First-principles data

alpha-cristobalite SiO2 (101) surface carrying 4.9 × 10¹⁴ single silanols/cm², band of the bend of OH bonded to Si (the 3rd highest in wavenumber of 3 such; 3 modes per cell) at the reacting site before the step Hf-O-H* + HfCl4 → Hf-O-HfCl3* + HCl (earlier: HfCl4 binds at O-H and loses Cl as HCl, then H2O replaces the grafted group's Cl with OH, releasing HCl (three times)), simulation cell of 1.6 nm² | r2SCAN+rVV10 (remark: such values missed their lab check in r2SCAN+rVV10; less sure, as it couples to atoms that were held) | harmonic wave number of the lowest-energy mode in the band: 880 cm⁻¹ | highest harmonic frequency in the band: 903 cm⁻¹ | ω_harm for an E-field along the surface normal: 898 cm⁻¹ | harmonic frequency ω as probed by a surface-parallel IR field: 892 cm⁻¹
Si (001) (2×1 phase, H-capped elsewhere), band of the Ge-H stretch of GeH bonded to Ge and two Si (2 modes per cell) at the reacting site after the step Cl* + H* → HCl(g) (with one atom from each of two neighbouring top atoms that aren't dimerised (GeH-Cl and GeH-H); each site atom also has an outer H), simulation cell of 2.4 nm² | r2SCAN+rVV10 (remark: the product may have lower forms) | harmonic wave number of the lowest-energy mode in the band: 2071 cm⁻¹ | highest harmonic frequency in the band: 2077 cm⁻¹ | ω_harm for an E-field along the surface normal: 2077 cm⁻¹ | harmonic frequency ω as probed by a surface-parallel IR field: 2071 cm⁻¹
β-Si3N4(0001) with 6.0 NH2 and 6.0 NH per nm², band of the rock of CH3 bonded to Si (2 modes per cell) at the reacting site after the step N-H* + SiMe2(NMe2)2 → N-SiMe(NMe2)2* + CH4, 1.5 nm² cell | r2SCAN+rVV10 (remark: such values missed their lab check in r2SCAN+rVV10; the product may have lower forms) | harmonic wave number of the lowest-energy mode in the band: 792 cm⁻¹ | highest harmonic frequency in the band: 815 cm⁻¹ | ω_harm for an E-field along the surface normal: 793 cm⁻¹ | harmonic frequency ω as probed by a surface-parallel IR field: 812 cm⁻¹
fully H-covered Ge(110) surface (one terminal H per first-layer Ge), band of the Ge-H stretch of GeH bonded to three Ge (12 modes per cell), simulation cell of 1.4 nm² | r2SCAN+rVV10 | harmonic wave number of the lowest-energy mode in the band: 2042 cm⁻¹ | highest harmonic frequency in the band: 2065 cm⁻¹